Computed values

Compound	Symmetry	Method	Result
BeTe	P42/mnm	PET-OMat-S (machine-learned potential)	mean phonon thermal conductivity κ_ph at a temperature of 300 K 24.01 W/(m·K); in-plane (⊥ c) lattice thermal conductivity at 300 K 18.69 W/(m·K); κ_ph ∥ c at 300 K 34.64 W/(m·K); directionally averaged lattice thermal conductivity at 300 K without isotope scattering 28.58 W/(m·K)
Si3As4	P-43m, cubic	PET-OMAD-S (machine-learned potential)	mean phonon thermal conductivity κ_ph at a temperature of 300 K 15.48 W/(m·K); directionally averaged lattice thermal conductivity at 300 K without isotope scattering 15.68 W/(m·K)
NaGeAs	P6_3mc, hexagonal	r2SCAN	mean phonon thermal conductivity κ_ph at a temperature of 300 K 3.810 W/(m·K); in-plane (⊥ c) lattice thermal conductivity at 300 K 4.801 W/(m·K); κ_ph ∥ c at 300 K 1.826 W/(m·K); directionally averaged lattice thermal conductivity at 300 K without isotope scattering 3.882 W/(m·K)
LiRhSe2	P-3m1, trigonal	r2SCAN	mean phonon thermal conductivity κ_ph at a temperature of 300 K 8.680 W/(m·K); in-plane (⊥ c) lattice thermal conductivity at 300 K 12.07 W/(m·K); κ_ph ∥ c at 300 K 1.889 W/(m·K); directionally averaged lattice thermal conductivity at 300 K without isotope scattering 9.070 W/(m·K)